First-principles data

amorphous SiO2 with a surface OH density of 4.1 nm⁻², gain peak (mostly the O-C stretch of CH3 bonded to O) in the infrared difference spectrum (after less before, reacting groups only, field normal to the surface, 20 cm-1 line width) of the step O-H* + Si(nPr)(OMe)3 → O-Si(nPr)(OMe)2* + MeOH, computational cell 1.5 nm² in area by r2SCAN+rVV10 (remark: not checked against measurements; one small patch, and a learned potential made the glass; the product may have lower forms) -> per-cell gain in infrared absorption intensity, given as that of one equally tall line 60 km/mol